DFT results

According to DFT-PBE, TiCo2Al (space group P4/mmm) (+2% biaxial strain in the (001) plane) (remark: doubtful) has an E_strain of 6.986 meV/atom. At the MACE-MPA-0 (machine-learned potential) level, Sc2MnS4Cl2 (space group I4/mmm) (strained +0.75% in shear between [110] and [001]) shows an E_strain of -2.167 meV/atom and a shearing stress (τ) of 0.125 GPa. According to CHGNet 0.3.0 (machine-learned potential), Li2FeCoP2 (space group P-4m2) (+0.5% biaxial strain in the (001) plane) has an E_strain of 0.136 meV/atom and a mean in-plane normal stress in the tension-positive convention of 0.515 GPa. At the DFT (LDA) level, alpha-germanium monosulfide ((100) biaxial strain, ε∥ = +3%, ε⊥ = 0) shows an E_strain of 12.93 meV/atom and a mean in-plane normal stress in the tension-positive convention of 3.318 GPa.